Calculated properties

Q: What does LDA give for Pca2_1 HfO₂:Ce (12.5% of cation sites) with the dopants placed in successive adjacent cation planes perpendicular to the polar phase's c axis (unclamped Hf₂₈Ce₄O₆₄ supercell, homogeneous polarization inversion via centrosymmetric Pbcm, O shifting across the cation planes) (remark: the same calculation in r2SCAN+rVV10 missed its lab check; real films switch at far lower fields)?
A: The intrinsic switching field from the maximum slope of the energy path, forward is 16.6 MV/cm and the Ec (intrinsic, max. path slope, backward) is 16.6 MV/cm.

Task: estimate the PBEsol result for w-AlN ((0001)-oriented film at +3% epitaxial strain, biaxial, uniform switching through the hexagonal layered (h-BN-type) phase) (remark: the same calculation in r2SCAN+rVV10 missed its lab check; real films switch at far lower fields).
Answer: intrinsic switching field from the maximum slope of the energy path, forward 21.5 MV/cm and Ec (intrinsic, max. path slope, backward) 21.6 MV/cm

Q: What does r²SCAN give for layer-ordered wurtzite GaN with Sc on 50% of cation sites, all in every second (0001) cation layer (Ga₂₄Sc₂₄N₄₈ cell at zero stress, uniform ferroelectric switching through the h-BN-like structure) (remark: the same calculation in r2SCAN+rVV10 missed its lab check; real films switch at far lower fields)?
A: The intrinsic switching field from the maximum slope of the energy path, forward is 15.9 MV/cm and the Ec (intrinsic, max. path slope, backward) is 16.2 MV/cm.

Task: estimate the LDA result for polar orthorhombic (Pca21) Hf0.5Zr0.5O2 with Y on 6.25% of the cation sites and compensating vacancies on 1.56% of the O sites (stress-free, one quasi-random Hf15Zr15Y2O63 cell, uniform polarization reversal through the tetragonal structure) (remark: the same calculation in r2SCAN+rVV10 missed its lab check; real films switch at far lower fields).
Answer: intrinsic switching field from the maximum slope of the energy path, forward 9.5 MV/cm and Ec (intrinsic, max. path slope, backward) 8.0 MV/cm

Task: estimate the r²SCAN result for w-GaN ((0001)-oriented film at 0% epitaxial strain, biaxial, uniform switching through the hexagonal layered (h-BN-type) phase) (remark: the same calculation in r2SCAN+rVV10 missed its lab check; real films switch at far lower fields).
Answer: intrinsic switching field from the maximum slope of the energy path, forward 46.9 MV/cm and Ec (intrinsic, max. path slope, backward) 46.9 MV/cm

Task: estimate the r²SCAN result for Ti-substituted Pca2₁ Hf₀.₅Zr₀.₅O₂, 6.25% of cation sites (film orientation (111), biaxial strain -3%, one Hf₁₅Zr₁₅Ti₂O₆₄ SQS, switching path: uniform, via Pbcm, oxygen through the cation planes) (remark: the same calculation in r2SCAN+rVV10 missed its lab check; real films switch at far lower fields).
Answer: intrinsic switching field from the maximum slope of the energy path, forward 14.6 MV/cm and Ec (intrinsic, max. path slope, backward) 13.7 MV/cm

Q: What does PBEsol give for (Mg, Zr)-codoped w-GaN with Mg on 16.7% and Zr on 16.7% of cation sites (zero stress, one Ga₃₂Mg₈Zr₈N₄₈ SQS supercell, coherent switching path through the planar layered-hexagonal structure) (remark: the same calculation in r2SCAN+rVV10 missed its lab check; real films switch at far lower fields)?
A: The intrinsic switching field from the maximum slope of the energy path, forward is 20.0 MV/cm and the Ec (intrinsic, max. path slope, backward) is 20.7 MV/cm.

Q: What does r²SCAN give for Sn-doped, O-deficient polar orthorhombic Pca2_1 HfO₂ with Sn on 3.12% of cation sites and uncompensated vacancies on 1.56% of O sites (σ = 0, Hf₃₁SnO₆₃ SQS (one configuration), homogeneous P reversal through Pbcm, O anions traversing the metal planes) (remark: the same calculation in r2SCAN+rVV10 missed its lab check; real films switch at far lower fields)?
A: The intrinsic switching field from the maximum slope of the energy path, forward is 18.6 MV/cm and the Ec (intrinsic, max. path slope, backward) is 17.2 MV/cm.

Task: estimate the LDA result for cation-codoped polar orthorhombic ZrO₂ containing Y (6.25% of cation sites) and Ta (6.25% of cation sites) ((001)-oriented film at -2% epitaxial strain, biaxial, one Zr₂₈Y₂Ta₂O₆₄ special quasirandom structure, uniform switching through the t-phase) (remark: the same calculation in r2SCAN+rVV10 missed its lab check; real films switch at far lower fields).
Answer: intrinsic switching field from the maximum slope of the energy path, forward 9.4 MV/cm and Ec (intrinsic, max. path slope, backward) 9.5 MV/cm

Task: estimate the PBEsol result for Cd-doped polar orthorhombic ZrO₂ (Pca2₁) with Cd on 6.25% of cation sites and charge-compensating vacancies on 3.12% of O sites (σ = 0, Zr₃₀Cd₂O₆₂ SQS (one configuration), homogeneous P reversal through Pbcm, O anions traversing the metal planes) (remark: the same calculation in r2SCAN+rVV10 missed its lab check; real films switch at far lower fields).
Answer: intrinsic switching field from the maximum slope of the energy path, forward 15.7 MV/cm and Ec (intrinsic, max. path slope, backward) 15.7 MV/cm

Q: What does r2SCAN+rVV10 give for polar orthorhombic ZrO₂ (space group Pca2₁) ((111) film, +3% biaxial strain, homogeneous switching with exchange of the polar and spacer layers) (remark: this method missed its lab check; another path to the same state is lower; real films switch at far lower fields)?
A: The intrinsic switching field from the maximum slope of the energy path, forward is 12.8 MV/cm and the Ec (intrinsic, max. path slope, backward) is 12.7 MV/cm.

Task: estimate the PBEsol result for Mn-doped polar orthorhombic HfO₂ (Pca2₁) with Mn on 9.38% of cation sites and charge-compensating vacancies on 4.69% of O sites (stress-free boundary conditions, one quasirandom Hf₂₉Mn₃O₆₁ simulation cell, whole-cell polarization switching that swaps polar and spacer layers) (remark: the same calculation in r2SCAN+rVV10 missed its lab check; the polar phase is strongly distorted; real films switch at far lower fields).
Answer: intrinsic switching field from the maximum slope of the energy path, forward 8.5 MV/cm and Ec (intrinsic, max. path slope, backward) 3.5 MV/cm